{"compound": "Sr2La8SnSi5O26", "space_group": "P1", "method": "DFT-r2SCAN", "G [GPa]": 47, "E-modulus [GPa]": 126}
{"compound": "ScInSn", "space_group": "#141", "method": "DFT-r2SCAN", "calculated electronic band gap [eV]": 0.00}
{"compound": "CaLa2Sb2", "space_group": "I4/mmm", "system": "(001) surface", "method": "DFT-r2SCAN", "remark": "on the La side of (001), next to La", "r2SCAN H2O* dissociation barrier [eV]": 0.56, "ETS for H2O dissociation in r2SCAN [eV]": -0.151, "E_ads(dissociated H2O, adjacent fragments, r2SCAN) [eV]": -2.86}
{"compound": "La3CuGeSe7", "space_group": "#173", "experiment": "band gap 2.0 eV (hexagonal, approximate value)", "method": "DFT-HSE06", "calculated electronic band gap [eV]": 2.22}
{"compound": "ZrNb3C4", "space_group": "#65", "method": "DFT-r2SCAN", "density ρ [g/cm^3]": 7.45, "energy relative to competing phases [meV atom⁻¹]": 9, "crystal binding energy relative to isolated atoms [eV/atom]": 7.67, "density of states at the Fermi energy [per eV per atom]": 0.36}
{"compound": "Ca4Ru6O19", "space_group": "I23", "method": "DFT-r2SCAN", "density ρ [g/cm^3]": 4.76, "energy relative to competing phases [meV atom⁻¹]": 60, "crystal binding energy relative to isolated atoms [eV/atom]": 5.17}
{"compound": "Na4Ba3As4", "space_group": "#71", "method": "r2SCAN+rVV10", "heat of formation [eV/atom]": -0.98}
{"compound": "Ti4TaN4", "space_group": "#87", "method": "DFT (LDA)", "density ρ [g/cm^3]": 7.75, "energy relative to competing phases [meV atom⁻¹]": 35, "density of states at the Fermi energy [per eV per atom]": 0.43}
{"compound": "MgBe2Se3", "space_group": "#36", "method": "DFT-HSE06", "heat of formation [eV/atom]": -1.07}
{"compound": "Sr2Bi2Se5", "space_group": "#164", "method": "r2SCAN+rVV10", "B0 [GPa]": 38}
{"compound": "Cr7(PO4)6", "space_group": "P-1", "method": "r2SCAN+rVV10", "B0 [GPa]": 147}
{"compound": "Sr3Al3Ge2SbO14", "space_group": "P321", "method": "a search for surface states (r2SCAN)", "calculated intrusion of empty surface bands into the bulk gap [eV]": 0.00, "calculated intrusion of filled surface bands into the bulk gap [eV]": 1.20, "calculated portion of the bandgap spanned by surface states [eV]": 1.20}
{"compound": "Sb(BF4)F4", "space_group": "P21/c", "method": "r2SCAN+rVV10", "heat of formation [eV/atom]": -2.64}
{"compound": "La3Mg5", "space_group": "Cmmm", "system": "interstitial N", "method": "DFT-r2SCAN", "binding energy (BE) of one additional N atom [eV]": 2.59, "relaxation volume Ω_rel of an interstitial nitrogen atom [Å^3]": -26.4, "change in total magnetic moment of the cell on adding one N atom [Bohr magnetons]": 0.00}
{"compound": "Li8CrO6", "space_group": "#185", "method": "r2SCANh", "calculated smallest direct band-gap energy Eg,dir [eV]": 3.50, "density ρ [g/cm^3]": 2.45, "energy relative to competing phases [meV atom⁻¹]": 6}
{"compound": "MgSbF5", "space_group": "#14", "method": "r2SCAN+rVV10", "STH level depth [eV]": 3.51, "self-trapping energy for holes [eV]": 1.438}